| compound | space group | case | functional | remark | result |
|---|---|---|---|---|---|
| Ba4SiGe7 | R3, rhombohedral | - | LDA | doubtful: it includes the strain energy of another functional's geometry | mixing energy relative to BaSi2 and BaGe2 in the P4332 structure 2.131 meV/atom |
| Cr3N | P6322 | - | mBEEF | - | density of states N(E) averaged over approximately EF ± 0.2 eV 0.918 states/eV per atom |
| Nb4AlSiC2 | P-6m2, hexagonal | Ge-on-Si substitution (Ge_Si), 1-in-4 replacement | BEEF-vdW | - | density of states N(E) averaged over approximately EF ± 0.4 eV 0.404 states/eV per atom |
| TaNb3W2C3 | P3m1, trigonal | neutral W-on-Ta antisite (W_Ta), supercell size: 36 atoms | HSEsol | - | density of states N(E) averaged over approximately EF ± 0.4 eV 0.309 states/eV per atom |
| Zr3NbAl12 | P4mm, tetragonal | neutral Zr vacancy (V_Zr) (site 1 of 3), pure-element reservoirs, 64-atom supercell | r2SCAN+SOC | - | energy of formation 2.80 eV |
| Sc2InAlN4 | P4/mmm, tetragonal | - | r²SCAN | - | conduction-band effective mass 0.35 mₑ |
| YCu4Ga6 | P-6m2 | - | r2SCAN+SOC | - | formation energy per atom -0.24 eV atom⁻¹ |
| La2Cu2Ga | C2/m, monoclinic | neutral Ga-on-Cu antisite (Ga_Cu), supercell size: 35 atoms | r²SCAN | - | average outward relaxation of the first-neighbor shell around the defect 0.029 Å; largest displacement of a host atom 0.098 Å |